With r2SCAN with semicore states, we obtain for an O atom (bonded to 3 In at 2.07 to 2.13 Å) in amorphous InGaZnO4 (cooled at 270 K/ps) (defect-free, quenched sample 1) (remark: such values missed their lab check; a learned potential made the glass) an oxygen-17 quadrupolar coupling C_Q of 4.74 MHz.